Simulation summary

rev-vdW-DF2 predicts that subsurface interstitial O under the Si-terminated hexagonal MoSi2(10-11) surface (1.4 O atoms/nm², most stable site 2.15 to 4.3 Å deep) has a height of O above the clean surface's top atoms of -3.42 Å, a distance from O to the nearest Si of 1.68 Å, a distance from O to the nearest Mo of 2.03 Å and a Bader charge of O of -1.64 e. rev-vdW-DF2 gives O in a subsurface interstitial site of stepped Ru(10-15) (the most weakly bound atom of an adsorbed layer of 14.8 O atoms/nm² (15 per cell), with the others left on the surface, most stable site up to 2.15 Å deep) a height of O above the clean surface's top atoms of -0.89 Å, a distance from O to the nearest Ru of 1.97 Å, a distance from O to the nearest other O of the layer of 2.63 Å and a Bader charge of O of -0.88 e.